Formula & Symmetry & Functional & Remark & Result \\
\hline
orthorhombic Pd5Ag3 & Cmmm & EAM (force field) & without LO-TO splitting & highest zone-center phonon 202 cm-1 \\
cubic AgAlSn & F-43m & r2SCAN & - & volume 22 Å³/atom \\